Within r²SCAN on r²SCAN+rVV10 geometries, an F atom (bonded to C; F-C 1.34 Å; one of 3 alike) of intact adsorbed hexafluoroacetylacetone (enol) on Ru(0001) (clean surface) (coverage 0.99 × 10¹⁴ cm⁻²) is found to have a F Bader charge (ground state) of -0.68 e, a final-state Bader charge of F, including the core-hole charge of 0.03 e, an extra electrons in the adsorbate's Bader volumes with the core hole relative to the ground state (overestimate of charge transfer) of 0.47 and a spread of the F 1s initial-state shifts across like atoms (highest minus lowest) of 0.32 eV.
Ru at an interstitial site (Ruᵢ) in monoclinic HfO₂ (N↑ − N↓ equivalent to 2 μB at q = +2 and 1 μB at q = +1) was studied in DD-r²SCAN (remark: the spin is unsure; such barriers missed their lab check, and real ones can be far lower), where its Eb,n (classical, CC diagram, q = +2 before capture) equals 1.87 eV and its nonradiative electron capture barrier in the Marcus approximation, charge state +2 before capture equals 1.70 eV.
Within ωB97M-V//ωB97X-D3(BJ), removal of one neutral oxygen atom from Mo(O)H⁺ in vacuum to leave MoH⁺ (remark: not checked against measurements) is found to have a dissociation energy (T = 0 K) of 5.42 eV.
Within transition-state theory on r²SCAN+rVV10, SiHCl3 adsorbed on a-Si₃N₄ surface bearing 4.3 NH₂ groups and 4.3 NH groups per nm² (1.16 nm² surface unit cell, gas-phase pressure of 10 Pa) (remark: not checked against measurements; includes a surface proton's move; one patch of a glass that a learned potential made; the slab has a lower form) is found to have a log₁₀ of the equilibrium fractional surface coverage of the undissociated molecule at 250 °C, reactions excluded of -5.9.
interstitial O in amorphous InGaZnO4 (cooled at 3 K/ps) (at a site where it rests at charge 0 as a peroxide ion, with O bonded to Ga at 1.89 Å, In at 2.19 Å, and O bonded to Zn at 1.96 Å, In at 2.25 Å, Ga at 2.33 Å) was studied in HSE06 (remark: a learned potential made the glass; not checked against measurements, and a related check on crystals missed; the RPA puts such levels lower in energy; one site in one model), where its (0/-2) transition level below the conduction band equals 1.18 eV.
Within r²SCAN + transition-state theory with r²SCAN vibrations, the Si vacancy (VSi) in ZrSi₂ (Cmcm) (remark: this method missed its lab check on diffusion in compounds) is found to have a lg D of the migrating defect in the [001] direction (c axis), D in cm² s⁻¹, 300 °C of -6.1.
Within B2GP-PLYP-D3(BJ)//ωB97X-D3(BJ), the gas-phase ion-pair formation e⁻ + GaF3(py) → GaF3⁻ + pyridine⁺ + e⁻ (py: pyridine) (remark: not checked against measurements) is found to have a reaction threshold energy from thermochemistry at 0 K of 9.12 eV.
N on O's site in amorphous In-Ga-Zn oxide (In:Ga:Zn = 2:3:1) (at an O site originally bonded to Ga at 1.91 Å, Zn at 1.95 Å, Zn at 1.98 Å, In at 2.20 Å) was studied in HSE06 (relaxed in HSE06) (remark: a learned potential made the glass; not checked against measurements, and a related check on crystals missed; one site in one model), where its reaction energy for filling the oxygen vacancy with ½N₂ (charge state 0 → -1, Fermi level at the CBM, negative if favorable) equals -0.28 eV and its reaction energy for filling the oxygen vacancy with ½N₂ (charge state +2 → -1, Fermi level at the CBM, negative if favorable) equals -1.35 eV.
Within harmonic transition-state theory on rev-vdW-DF2, the reaction cyclo[CH(SiI)CHCHCHCH]* → cyclo[CH(Si)CHCHCHCH]* + I* on Si-terminated hexagonal MoSi2(10-11) (remark: this method missed its lab check on barriers; the surface itself rearranges) is found to have a log₁₀(k_−1/s⁻¹), reverse step, per site with θ = 1 for each reacting adsorbate, T = 300 °C of 3.7.
Within harmonic transition-state theory on r²SCAN+rVV10//rev-vdW-DF2, *HCHO → *CH₂ + *O over Mo(321) (remark: the same calculation in rev-vdW-DF2 missed its lab check on barriers) is found to have a lg(k_fwd/s⁻¹) at 200 °C of 10.8, a lg(k_fwd/s⁻¹) at 300 °C of 11.2, a lg(k_fwd/s⁻¹) at 400 °C of 11.5, a log₁₀(k_−1/s⁻¹), reverse step, per site with θ = 1 for each reacting adsorbate, T = 300 °C of -2.7 and a common logarithm of the reaction probability per molecule striking the surface from the gas at 300 °C of 0.0.
A H–C defect pair (Hᵢ–C_O) in monoclinic ZrO₂ (P2₁/c) (charge 0, spin 1/2, on the O site with 3 Zr at a mean 2.09 Å, about C1 symmetry, nucleus: Zr with 6 O at 2.04 to 2.29 Å and 1 C at 2.33 Å, 2.33 Å from the atom with the most spin) was studied in PBEsol on HSE06 geometries (remark: this charge is never the stable one; the isotropic part is numerically unsure by about 3 MHz; the isotropic part lacks core polarization), where its a_iso(⁹¹Zr) equals -34.2 MHz.
the Ta(OH)₂⁺ + OH⁻ channel in the electron-impact ion-pair dissociation of gas-phase Ta(OH)₃ was studied in PBE0-D3(BJ)//ωB97X-D3(BJ) (remark: not checked against measurements; a ground state's spin is unsure), where its reaction threshold energy from thermochemistry at 0 K equals 10.45 eV.